compound, symmetry, case, functional, result
Co2AlPb2, "P-3m1, No. 164", -, LDA, lattice parameter a 3.984 Å; unit cell dimension c 6.607 Å; crystallographic density Dx 10.22 g/cc; nearest-neighbor distance averaged over all atoms 2.510 Å; minimum interatomic distance 2.386 Å
WReSe4, "P-1, No. 2", -, PBE+D3(BJ), lattice parameter a 6.588 Å; lattice constant b 6.701 Å; unit cell dimension c 6.713 Å; crystallographic density Dx 9.256 g/cc; nearest-neighbor distance averaged over all atoms 2.519 Å; average interlayer spacing 6.390 Å
CaBe2Ge2, "Cmme, No. 67", "Ga replacing Ge (5-fold site), 1 in every 12 substituted", PBEsol, lattice parameter a 5.622 Å; lattice constant b 5.644 Å; unit cell dimension c 9.877 Å; mean dopant-site bond length (CN = 5) 2.379 Å; atomic volume change ΔΩ/Ω0 0.066 %
HfMoN2, "P-6m2, No. 187", -, r2SCAN, lattice parameter a 2.947 Å; unit cell dimension c 5.798 Å